DFT results

At the r2SCAN molecular dynamics level, the recoil ejection of SiH3 from the surface of Si(110) with one H on every top Si atom and 3.2 per nm² of further H added (T = 0 K, supercell area 1.25 nm², one trajectory following a 4.1 eV outward normal recoil of the whole SiH3 species, with its Si atom 0.91 Å deeper than the topmost atom and 1 Si–Si bond to the surface) shows a maximum slab-atom displacement d_max as the SiH3 clears the surface of 0.44 Å.
According to r2SCAN molecular dynamics, the recoil ejection of OH from the surface of fluorinated monoclinic HfO2(001), with 7.6 bridging F per nm², then modified (added HF: 0.9 per nm²) (1.06 nm² cell, 0 K, one simulation of a 7.634 eV kick along the outward normal to the whole OH unit, which is anchored by 2 O-Hf bonds and whose O sits 0.96 Å below the top atom) has a maximum slab-atom displacement d_max as the OH clears the surface of 0.34 Å.